DFT results

Fm-3m lead(100)/I-42m copper zinc germanium selenide (001) by r2SCAN+rVV10 → shortest interfacial contact distance 2.75 Å, interface dipole potential step ΔV -0.58 eV
I41md niobium phosphide (103)/C2/c tantalum pentoxide (110) by r2SCAN+rVV10 → shortest interfacial contact distance 2.11 Å, interface dipole potential step ΔV 0.32 eV
P42/mnm iridium oxide (110)/Pc Ag2ZnSiS4(010) by r2SCAN+rVV10 → shortest interfacial contact distance 1.91 Å, interface dipole potential step ΔV 0.41 eV
Pnnm platinum digermanide (010)/P21212 As2SO6(001) by r2SCAN+rVV10 → shortest interfacial contact distance 2.51 Å, interface dipole potential step ΔV 0.22 eV